DFT results

formula & system & theory & remark & result \\
\hline
1st TS for Si-O cleavage with HF₂⁻(aq) as the etching species and the Si(OH)F₂-OSiH₃ cluster standing in for SiO₂ & 2 further explicit waters, etchant at 1 mol/L, associative path; at this point: Si-F forms & ωB97M-V/SMD//B3LYP-D4 & - & Wiberg bond index (WBI) for the Si-O bond to the departing group 0.73; IAO charge on the central Si atom 2.02 e; net atomic charge of the leaving O from IAO population analysis -1.02 e; Wiberg bond order (WBO) of the forming silicon–fluorine bond 0.17 \\
non-crystalline In–Ga–Zn oxide with [In]:[Ga]:[Zn] = 1:3:6 & O atom (bonded to 1 In and 2 Zn; 2.76 Å from the defect) at an O vacancy holding one H (charge -1; as H on metal; the missing O was bonded to 1 In, 2 Ga and 1 Zn; nearest metals Ga at 1.7 Å, Ga at 1.7 Å, Zn at 1.9 Å, In at 2.6 Å and Ga at 3.2 Å) & HSE06 on r2SCAN geometries & such values missed their lab check; a learned potential made the glass; metals trap two of the electrons, and in HSE06 such forms are almost never as stable as charge +1 & ¹⁷O quadrupolar coupling constant C_Q 5.69 MHz \\
isolated He⁰–As⁰ atom pair & screened-to-unscreened ratio of the internuclear potential, for the lowest state found & scalar-relativistic r2SCAN & not checked against measurements & screening function at r = 2.2 Å 0.00129; screening function at r = 2.4 Å 0.000785; screening function at r = 2.6 Å 0.000470; screening function at r = 2.8 Å 0.000278; screening function at r = 3 Å 0.000163 \\
Ge-substituted Pca2₁ ZrO₂, 6.25% of cation sites & (001) film, -3% biaxial strain, Zr₃₀Ge₂O₆₄ SQS cell, single domain, axis 1 = long axis, axis 3 ∥ P (fluorite reference) & r2SCAN+rVV10 & not checked against measurements & piezoelectric strain coefficient d33,f of a clamped thin film, normal to the film plane -2.20 pm/V \\
non-crystalline In₂O₃ & O atom (neighbours In at 2.02 Å (which has 5 O), In at 2.15 Å (6 O), In at 2.17 Å (5 O)), pristine, quenched model 2 & HSE06 ΔSCF on r2SCAN geometries & not checked against measurements; a learned potential made the glass & ΔEB(O 1s) with respect to the pristine-film O average -0.11 eV \\
aqueous-phase ligand exchange between [PtCl₄(H₂O)₂] and Cl⁻ yielding [PtCl₅(H₂O)]⁻ + H₂O & - & ωB97M-V/SMD//B3LYP-D4 with no outer waters & this method missed its lab check; the method's mean absolute error on like measurements is 8.1 log units & log K for binding at 25 °C 12.7; ΔG°_rxn(25 °C) -72.8 kJ/mol \\
amorphous Al₂O₃ with 7.2 OH per 100 Å² of surface & reaction O-H* + Ru(EtCp)2 → O-Ru(EtCp)* + EtCpH (Ru(EtCp)2 = bis(ethylcyclopentadienyl)ruthenium) at a full inhibitor layer of ethanol (bound by EtOH + OH* → C2H5O* + H2O; 5.4 per nm²), in-plane cell area 1.11 nm² & r2SCAN+rVV10 & not checked against measurements; one patch of a glass that a learned potential made; the slab has a lower form & overall reaction energy, separated reactants to separated products 2.75 eV \\
perovskite (SrTiO₃)_8 containing 4 substitutional Ca at Sr positions & one quasi-random cell, (001) film at +3% biaxial strain, space group Pm & r2SCAN+rVV10 & not checked against measurements; for one orientation of the dopants & average Sr–ligand bond length 2.695 Å; minimum Sr bond distance d_min 2.469 Å; Sr effective coordination number 10.1; maximum atomic displacement of Sr relative to its ideal position 0.25 Å; average Ca–ligand bond length 2.503 Å; minimum Ca bond distance d_min 2.339 Å \\
gas-phase dissociative electron attachment e⁻ + Sn(OH)(OiPr) → Sn(OH)⁻ + OiPr & - & PBE0-D3(BJ)//ωB97X-D3(BJ) & not checked against measurements & thermochemical reaction threshold ΔE(0 K) 2.54 eV \\
otherwise clean Ge(001)-2×1 with an in-plane strain of −3.0% & reaction SiH2* → SiH* + H* (decomposition of an adsorbed fragment; the group's H moves to a surface Ge atom that is two bonds from its site) bridging the two atoms of one dimer (Ge and Ge), in-plane supercell area 2.41 nm² & rev-vdW-DF2//r2SCAN+rVV10 & not checked against measurements; the surface rearranged as it relaxed & ΔE_rxn 0.47 eV \\
a Si dangling bond (backed by three O) near the interface of SiO2 on Si0.5Ge0.5(001) strained to Si & 3.6 Å into the amorphous SiO2 from interface 2, total charge 0, reaction: Si• + H2 → Si-H + H & LC-ωPBE + transition-state theory with a kT/h prefactor & one path at one site in one model; the same calculation in HSE06 missed its lab check & log10 kf (kf in s⁻¹, ZPE-corrected) at 125 °C 7.8; log10 kf (kf in s⁻¹, ZPE-corrected) at 400 °C 10.1; log10 kr (s⁻¹, ZPE-corrected, T = 125 °C) 10.3; log10 kr (s⁻¹, ZPE-corrected, T = 400 °C) 11.6 \\
OH/4H-SiC(0001) (one adsorbate on each top Si) after OH → F substitution at 12.2 nm⁻² & removal of one surface atom as SiF4(g), 0.98 nm² slab cell & RPBE//r2SCAN+rVV10 & not checked against measurements; a rebuilt layer, which a real surface needn't reach; an upper bound; on the hexagonally stacked one of this polytype's two terraces; the starting surface has a lower form & ΔE_rem (minimum over sites found, any ligands supplied by the surface) 7.59 eV \\
gas-phase reaction SiHBr3 → SiHBr2 + Br & - & ωB97M-V//PBE0-D3(BJ) & not checked against measurements & ΔH_rxn at 298 K 373.8 kJ/mol \\
reaction NH* → H* + N* on Al/Ni-terminated NiAl(110) precovered with 10.7 O per nm² & slab cell with a surface area of 0.94 nm² & rev-vdW-DF2 & this method missed its lab check on clean surfaces' barriers; the surface itself rearranges; the layer rearranges into a higher form than its reference, and a lower one may exist & activation energy from the adsorbed reactant 1.23 eV \\
non-crystalline InGaZnO₄ & H atom (of a hydroxyl; nearest O at 0.982 and 1.93 Å; its O has Ga at 1.86 Å (which has 5 O), In at 2.14 Å (5 O)) at interstitial H (charge -1; as a hydroxyl; nearest metals Ga at 2.3 Å, In at 2.8 Å, In at 2.9 Å, In at 3.2 Å and In at 3.3 Å) & HSE06 on r2SCAN geometries & such values missed their lab check, which had only other elements; a learned potential made the glass; it may ionize in a larger cell; metals trap two of the electrons, and in HSE06 such forms are almost never as stable as charge +1 & ²H quadrupolar coupling constant (C_Q) 0.244 MHz; quadrupolar asymmetry parameter ηQ 0.08 \\
H-terminated Si(110) (one H per top-layer Si atom) & reaction Si-H* + SiHCl3 → Si-SiHCl2* + HCl, 1.25 nm² slab cell, gas phase at 10 Pa & transition-state theory on ωB97M-V//r2SCAN+rVV10 & r2SCAN+rVV10 missed its lab check on sticking probabilities; with estimated vibrations & log10(k/s⁻¹) from the adsorbed state at 250 °C -15.3 \\